Within r2SCAN+rVV10, Co2CaAs2 (I4/mmm, No. 139) is found to have a formation energy from the elements of -0.62 eV atom⁻¹.

Within PBEsol, Zn4Hg2Cd2SeS7 (Pm, No. 6) is found to have a computed E_gap of 0.64 eV.

Within r2SCAN, rock-salt strontium oxide (Fm-3m, No. 225) (+2% biaxial strain in the (110) plane) is found to have an average electron effective mass of 0.52 mₑ. Experiment gives unstrained SrO (Fm-3m) an electron mass of 0.77 m_e (polaron, Hall mobility).

Within HSE06+D3, fluorine (R-3m, No. 166) (at 2 GPa) (remark: doubtful: two programs disagree under rVV10) is found to have a volume per atom of 13.2 Å3/atom.

NiNa3O2 (P42/mnm, No. 136) (no spin) was studied in r2SCAN (remark: doubtful: the average over energy may be far from the value at the Fermi level itself, and can even change the other way), where its density of electronic states g(E) within roughly 0.4 eV on either side of the Fermi level equals 0.929 states/eV per atom.

PtCu (Pm-3m) was studied in HSE06, where its computed E_gap equals 0.00 eV.

Within HSE06+D3, phosphorus trifluoride (Ama2, No. 40) (+1.5% biaxial strain in the (100) plane) is found to have an average electron effective mass of 1.79 mₑ.

Within r2SCAN, Y4Si3 (I-43d, No. 220) (at 1.5 GPa) is found to have a reflectivity at 589 nm of 48.02 %, an optical constant n at 589 nm of 2.908, an extinction coefficient κ (λ = 589 nm) of 2.665, an optical constant n at 193 nm of 1.772 and an extinction coefficient κ (λ = 193 nm) of 2.067.

BiAgCa (P-6m2, No. 187) was studied in HSE06, where its density of electronic states g(E) within roughly 0.2 eV on either side of the Fermi level equals 0.121 states/eV per atom.

CuGa2PSe2 (I-4m2) (on the lattice of CuGa2AsSe2) was studied in r2SCAN, where its photon energy at which the absorption coefficient reaches 10 μm⁻¹ equals 1.722 eV, its reflectivity at 589 nm equals 28.91 %, its optical constant n at 589 nm equals 3.163, its extinction coefficient κ (λ = 589 nm) equals 0.682, its optical constant n at 193 nm equals 2.134 and its extinction coefficient κ (λ = 193 nm) equals 2.269.

Within LDA, trizinc diantimonide (C2/m, No. 12) (+1.2% biaxial strain in the (010) plane) is found to have an energy relative to the unstrained structure of 2.308 meV/atom and a mean biaxial stress (tension positive) of 1.325 GPa.

Within WC, Cs2ZnI4 (P21/m) is found to have a computed E_gap of 3.09 eV.